Simulation summary

LaPdScSe3 (P2_1/m) by GW (G0W0 from HSE06) => calculated minimum direct band gap 0.49 eV